Compound	Case	Theory	Remark	Result
half-Heusler NiZnSb	-	RPBE	not checked against measurements	ρ₀λ figure of merit in the constant-mean-free-path approximation 10.4 ×10⁻¹⁶ Ω m²
silicon–oxygen bond rupture by the combined action of HF and HCl in water for the Si(CH3)(OH)2–OSiH3 cluster representing a low-k organosilicate	3 additional explicit water molecules, 1 M preassociated etchant, associative pathway	r²SCAN-D4/SMD//B3LYP-D4	this method missed its lab check	ΔG_RC relative to isolated reactants (T = 25 °C) 11.1 kJ mol⁻¹; G(TS1) − ΣG(isolated reactants) at 25 °C (Si–F bond formation and 2 H transfers) 59.4 kJ mol⁻¹; relative Gibbs energy of intermediate 1 (adduct, 25 °C, separated reactants = 0) 29.9 kJ mol⁻¹; free energy of the hydrogen-transfer transition state TS2 with respect to the isolated reactants at 25 °C 54.8 kJ mol⁻¹; G_rel of intermediate 2 (adduct, 25 °C, reference: reactants at infinite separation) 47.9 kJ mol⁻¹; TS3 free energy vs. free reactants (H transfer with Si-O bond rupture, 25 °C) 54.6 kJ mol⁻¹